[G0W0@ωB97X-D3(BJ)//ωB97X-D3(BJ)] gaseous Ga(acac)2, name: bis(acetylacetonato)gallium (remark: not checked against measurements): binding energy of occupied level 25 (counted from the highest, with levels of like energy grouped) = 15.3 eV, binding energy of occupied level 26 (counted from the highest, with levels of like energy grouped) = 15.6 eV, binding energy of occupied level 27 (counted from the highest, with levels of like energy grouped) = 15.7 eV, binding energy of occupied level 28 (counted from the highest, with levels of like energy grouped) = 16.1 eV, binding energy of occupied level 29 (counted from the highest, with levels of like energy grouped) = 16.9 eV, binding energy of occupied level 30 (counted from the highest, with levels of like energy grouped) = 17.1 eV
[G0W0@ωB97X-D3(BJ)//ωB97X-D3(BJ)] gaseous PdF(hfac), name: fluoro(hexafluoroacetylacetonato)palladium (remark: not checked against measurements): binding energy of occupied level 25 (counted from the highest, with levels of like energy grouped) = 26.3 eV, binding energy of occupied level 26 (counted from the highest, with levels of like energy grouped) = 33.7 eV, binding energy of occupied level 27 (counted from the highest, with levels of like energy grouped) = 34.1 eV, binding energy of occupied level 28 (counted from the highest, with levels of like energy grouped) = 38.8 eV